* Ti2PtSSe5 [P3m1, trigonal], at 4 GPa: r2SCAN+rVV10 unit-cell parameter a 3.534 Å, length of lattice vector c 16.42 Å, crystallographic density D_x 6.711 g/cc, nearest-neighbor distance averaged over all atoms 2.494 Å, ⟨d_NN⟩ (Ti site, 6-fold coordination) 2.536 Å
* HfZr4Au [P4/mmm]: LDA+SOC D(E) averaged from about 0.2 eV below to about 0.2 eV above E_F 1.148 states/eV per atom
* Cs2KRbAu4Se4 [Imm2, orthorhombic], +1% uniaxial strain along [100]: DFT-r2SCAN distance from Se to its farthest first-shell neighbor 2.441 Å, average transverse strain -0.034 %
* Ag5PdSn2 [I4/mmm]: DFT-PBEsol volume per atom 17.6 Å³/atom
* InGa2Al2N5 [Cm, monoclinic]: evGW@r2SCAN calculated smallest direct gap 3.172 eV
* SrCaMgAsBi [Cmc2_1, orthorhombic]: DFT-PBEsol (remark: doubtful) ⟨ε_∞⟩ 11.09, mean long-wavelength refractive index 3.330
* Rh3In [P63/mmc]: DFT-HSE06 calculated band gap 0.00 eV
* MgZnRh2N2 [P4/mmm, tetragonal]: SG4 (remark: without LO-TO splitting) highest-frequency Γ mode without LO–TO splitting 755 1/cm
* ScAgSe2 [P-42_1m, tetragonal]: PET-OMAD-S (machine-learned potential) ΔE_f -1.09 eV/atom
* SeO2 [P2_12_12_1, orthorhombic]: DFT-HSE06 calculated smallest direct gap 4.781 eV
* wurtzite MgSe [P6_3mc, hexagonal], -4.5% biaxial strain in the (10-10) plane, other dimensions held: PBEsol+D3(BJ)+SOC lowest zone-center optical phonon frequency (negative if imaginary) 36.36 1/cm
* TbGeBi [Cmcm, orthorhombic]: HSEsol volume per atom 24.7 Å³/atom